{"formula": "vacuum-separated HfO2 (011) slab containing 8 cation planes and constructed from the non-centrosymmetric orthorhombic structure (space group Pca2_1)", "case": "polar axis c, with 1 × (O replaced by N on the positive face and H⁺ added on the negative face) per 37 Å² cell", "xc": "PBEsol on r2SCAN+rVV10 geometries", "remark": "not checked against measurements; rough, as the bare film leaves this phase", "reaction energy per pair of surface charges added to the bare film, consuming NH3 and releasing H2O (negative = favorable) [eV]": 2.038}
{"formula": "vacuum-separated Hf0.5Zr0.5O2 (011) slab containing 8 cation planes and constructed from the non-centrosymmetric orthorhombic structure (space group Pca2_1)", "case": "polar axis c, Hf and Zr in alternate planes, with 1 × (NH2⁻ added on the positive face and H⁺ added on the negative face) per 37 Å² cell", "xc": "HSE06 on r2SCAN+rVV10 geometries", "remark": "not checked against measurements; rough, as the bare film leaves this phase", "NH3 uptake energy of the bare film, normalised to the number of charge pairs placed on its faces (negative if favourable) [eV]": -0.122}
{"formula": "vacuum-separated ZrO2 (110) slab containing 2 cation planes and constructed from the tetragonal structure (space group P42/nmc)", "case": "indexed on a 3.6 × 3.6 × 5.2 Å cell, with 2 H2O taken up on each face per 26 Å² cell", "xc": "HSE06 on r2SCAN+rVV10 geometries", "remark": "the same calculation in r2SCAN+rVV10 missed its lab check; the bare film was held to its symmetry", "adsorption energy per H2O relative to the bare film (negative if favorable) [eV]": -2.248}